Computed values

We ran r2SCAN on the 57Fe Mössbauer spectrum of ZrFe<sub>4</sub>P<sub>12</sub> (Im-3) and found that its Fe isomer shift δ (vs. α-Fe) is -0.05 mm/s, its QS(Fe) is 0.68 mm/s, its electric field gradient V<sub>zz</sub> at Fe is 4.10 ×10²¹ V/m² and its Fe quadrupolar asymmetry parameter η<sub>Q</sub> is 0.00.
We ran r2SCAN on the 57Fe Mössbauer spectrum of TiFeCoGa (F-43m) and found that its Fe isomer shift δ (vs. α-Fe) is 0.16 mm/s and its QS(Fe) is 0.00 mm/s.